{"formula": "orthorhombic BaSO4", "sg": "Pnma", "case": "potassium substituting for barium", "xc": "r2SCAN with HSE06 band edges", "remark": "further charges may be stable", "N_unpaired (q = 0)": 1, "N_unpaired (q = -1)": 0.00}
{"formula": "Sr2RhCu", "sg": "R3m", "xc": "r2SCAN+rVV10", "relaxation strain of the exfoliated layer [%]": 1.5, "d_interlayer (bulk) [Å]": 7.84, "shortest interlayer contact [Å]": 4.61}
{"formula": "tetragonal PrNaO2", "sg": "I4_1/amd", "case": "oxygen self-interstitial", "xc": "r2SCAN with HSE06 band edges", "remark": "4f levels left out", "transition level ε(2-/0) measured from the VBM [eV]": 2.64, "transition level ε(2-/0) measured down from the CBM [eV]": 2.10}
{"formula": "orthorhombic Cu2Ba2O5", "sg": "Pna2_1", "case": "(100) surface plane, O (out of BaO) termination above Cu, Ba (out of BaO) and O", "xc": "DFT-r2SCAN", "occupied surface-state energy referenced to the valence band top [eV]": 0.58, "scalar surface stress ½ Tr f (positive if tensile) [N/m]": 0.9}